Computed values

GGA-PBEsol run on RhBi2 (space group P-1), neutral O interstitial, 24-atom cell, Bi-rich finished: defect formation enthalpy ΔH_f = -0.52 eV
GGA-PBEsol run on tetragonal Sc4SiSe3(1 0 0) (space group I4/mmm, tetragonal), t_film = 10.8 Å finished: surface energy γ = 0.65 J m⁻²
rVV10 run on MoVSn2S8 (space group P3m1), Br substituting for S (site 2 of 8), 1 in 32 finished: cell parameter a = 3.447 angstrom, unit-cell edge length c = 24.50 angstrom, ⟨d_NN⟩ (dopant site, 3-fold coordination) = 2.973 angstrom, change in cell volume per atom = 1.208 %
HSE run on In2GaP2As (space group Cm) finished: theoretical maximum bandgap in the neighbourhood of the Fermi energy = 1.201 eV, theoretical energy separation between the highest filled and lowest empty states = 1.201 eV
r²SCAN run on orthorhombic Zr3MgN (space group Cmcm, orthorhombic), Ta atom occupying a Zr lattice site (15-fold site), 1 out of 18 finished: cell parameter a = 3.310 angstrom, length of lattice vector b = 12.21 angstrom, unit-cell edge length c = 9.150 angstrom, ⟨d_NN⟩ (dopant site, 2-fold coordination) = 2.250 angstrom, change in cell volume per atom = -0.982 %
r²SCAN run on cubic Ni2ZrMg(1 1 0) (space group Fm-3m, cubic), t_film = 4.4 Å finished: WF = 3.69 eV
GGA-PBEsol run on Sr2HfAlO6 (space group Fm-3m), neutral Hf vacancy, 40-atom cell finished: DOS within ~0.4 eV of E_F = 0.815 states/eV per atom
HSE run on Co3NiO8 (space group R-3m), neutral O vacancy (next to 2 Co and 1 Ni), 24-atom cell finished: DOS within ~0.4 eV of E_F = 0.013 states/eV per atom, total spin magnetic moment of the cell = 6 Bohr magnetons, largest local spin magnetic moment μ_spin = 1.084 Bohr magnetons
SCAN run on In3VO4 (space group Imm2) finished: harmonic average of the effective mass of holes over crystal directions = 0.417 m₀
GGA-PBEsol run on rhombohedral Co6Ti7 (space group R-3m, rhombohedral), neutral missing Ti atom (6-fold site), Co-rich environment, 52 atoms per supercell finished: defect formation enthalpy ΔH_f = 1.70 eV
r²SCAN run on rhombohedral SiGe35C4 (space group R3m, rhombohedral) finished: DOS within ~0.4 eV of E_F = 0.069 states/eV per atom
HSE12 run on orthorhombic Zn2HgS3(1 1 0) (space group Cmc2_1, orthorhombic), t_film = 7.6 Å finished: E_vac − E_CBM = 3.71 eV
HSE run on trigonal ZrHfO(11-20) (space group P3m1, trigonal), t_film = 8.1 Å (remark: doubtful: it includes the strain energy of another functional's geometry) finished: surface energy γ = 2.03 J m⁻²
r2SCAN+SOC run on orthorhombic In3Au4MgSr2 (space group C222, orthorhombic), Pt atom occupying an Au lattice site (site 1 of 3), 1 out of 12 (remark: doubtful: it includes the strain energy of another functional's geometry) finished: energy of substitution = -0.28 eV
MACE-MPA-0+D3(BJ) (machine-learned potential) run on cubic NiMg6O8 (space group Fm-3m, cubic) finished: cell volume per atom = 9.8 Å^3/atom
r²SCAN run on ilmenite-type zinc metasilicate(11-20) (space group R-3, rhombohedral), t_film = 7.1 Å finished: theoretical lowest direct bandgap = 3.549 eV